First-principles data

r²SCAN gives CsGeB3O7 (#33) a cohesive energy E_coh of 5.99 eV per atom.
r2SCAN+rVV10 gives filled skutterudite CeRu4Sb12 a cohesive energy E_coh of 4.20 eV per atom.